Task: estimate the PBEsol result for Li₄Ni₅Al₉ (space group No. 164).
Answer: resistivity at 300 K 7.9 μΩ cm

Q: What does r2SCAN give for LiPd (space group No. 166)?
A: The resistivity at 300 K is 3.1 μΩ cm.